Simulation summary

According to r2SCAN, the lithium nickel copper silicide Li3Ni6Cu3Si4 [F-43m, #216] has a shear elastic modulus of 80 GPa and an E-modulus of 206 GPa.
According to r2SCAN, MgFeIr [P4/nmm] has a shear elastic modulus of 65 GPa and an E-modulus of 159 GPa.
According to r2SCAN+D4, HfTe6 [C2/m] has a shear elastic modulus of 14 GPa and an E-modulus of 34 GPa.
According to r2SCAN, the lutetium uranium oxide Lu2UO6 [P4_2/mnm, #136] has a shear elastic modulus of 68 GPa and an E-modulus of 179 GPa.
According to r2SCAN, Hf2Si3S [Cmcm] has a shear elastic modulus of 101 GPa and an E-modulus of 245 GPa.
According to r2SCAN+rVV10, CsAgZn12Al2 intermetallic [P321, #150] has a shear elastic modulus of 21 GPa and an E-modulus of 56 GPa.
According to r2SCAN, LaAl2 [P6/mmm] has a shear elastic modulus of 49 GPa and an E-modulus of 116 GPa.
According to r2SCAN, La2LuGa4AlO12 [I4_1/acd, #142] has a shear elastic modulus of 83 GPa and an E-modulus of 214 GPa.
At the r2SCAN+rVV10 level, uranyl sulphate [P-1, #2] shows a shear elastic modulus of 20 GPa and an E-modulus of 47 GPa.
At the r2SCAN level, Zr2NbC3 [C2/m] shows a shear elastic modulus of 191 GPa and an E-modulus of 460 GPa.
At the r2SCAN level, NaCuP2O6 [C2/c, #15] shows a shear elastic modulus of 29 GPa and an E-modulus of 73 GPa.
At the r2SCAN level, Hf2TaOs intermetallic [Fm-3m, #225] shows a shear elastic modulus of 75 GPa and an E-modulus of 197 GPa.
According to r2SCAN+rVV10, the mercury beryllium selenide HgBeSe2 [I-42d, #122] has a shear elastic modulus of 29 GPa and an E-modulus of 76 GPa.
Experimentally, SiC (phase not stated) has a shear modulus of 179 GPa (ceramic, 293 K, sintered). Experimentally, SiC (α, P63mc) has a Young's modulus of 466 GPa (ceramic, sintered, Hexoloy). According to r2SCAN, carborundum [P6_3, #173] has a shear elastic modulus of 169 GPa and an E-modulus of 402 GPa.
At the r2SCAN+rVV10 level, Ga3AlN4 [Cmc21] shows a shear elastic modulus of 118 GPa and an E-modulus of 296 GPa.
In experiments on ZrN (NaCl type, Fm-3m), the shear modulus is 159 GPa. In experiments on ZrN (fcc, Fm-3m), the Young's modulus is 510 GPa. At the r2SCAN level, zirconium(III) nitride [P6_3/mmc, #194] shows a shear elastic modulus of 155 GPa and an E-modulus of 388 GPa.
According to r2SCAN+rVV10, barium thorium oxide [R-3, #148] has a shear elastic modulus of 32 GPa and an E-modulus of 86 GPa.
According to r2SCAN, the strontium platinum silicide SrPtSi [P2_13, #198] has a shear elastic modulus of 30 GPa and an E-modulus of 81 GPa.
According to r2SCAN, Ba2Ni2GeP [Cmc2_1, #36] has a shear elastic modulus of 29 GPa and an E-modulus of 76 GPa.
At the r2SCAN level, the hafnium niobium germanide Hf16Nb17Ge15 [Cm, #8] shows a shear elastic modulus of 85 GPa and an E-modulus of 217 GPa.
According to r2SCAN+rVV10, the scandium zirconium zinc antimonide Sc3Zr2ZnSb3 [P6_3/mcm, #193] has a shear elastic modulus of 55 GPa and an E-modulus of 139 GPa.
At the r2SCAN level, Ta3Co2Au3 intermetallic [P4/mmm, #123] shows a shear elastic modulus of 44 GPa and an E-modulus of 123 GPa.
At the r2SCAN level, the lithium calcium magnesium fluoride LiCa7Mg16F48 [P1, #1] shows a shear elastic modulus of 32 GPa and an E-modulus of 83 GPa.
According to r2SCAN, Ca3SnGe2(BO3)6 [P-1, #2] has a shear elastic modulus of 70 GPa and an E-modulus of 179 GPa.
At the r2SCAN level, LuRh intermetallic [Pm-3m, #221] shows a shear elastic modulus of 56 GPa and an E-modulus of 148 GPa.
At the r2SCAN+rVV10 level, Sr4Bi2Te [I-42d] shows a shear elastic modulus of 21 GPa and an E-modulus of 53 GPa.
At the r2SCAN+rVV10 level, Ba3SnSi3Se [Cc, #9] shows a shear elastic modulus of 23 GPa and an E-modulus of 57 GPa.
At the r2SCAN+rVV10 level, MgRu3Os3Al2Si7 [P-1, #2] shows a shear elastic modulus of 126 GPa and an E-modulus of 315 GPa.
According to r2SCAN, K2MoO3(SO4) [Cc, #9] has a shear elastic modulus of 12 GPa and an E-modulus of 30 GPa.
According to r2SCAN, the hafnium zirconium oxide Hf2ZrO6 [P4_2/mnm, #136] has a shear elastic modulus of 105 GPa and an E-modulus of 273 GPa.
According to PBEsol, the titanium sulfide Ti29S30 [Cm, #8] has a shear elastic modulus of 107 GPa and an E-modulus of 258 GPa.
At the r2SCAN level, BaY5Sb2Te4 [P4/mmm, #123] shows a shear elastic modulus of 32 GPa and an E-modulus of 80 GPa.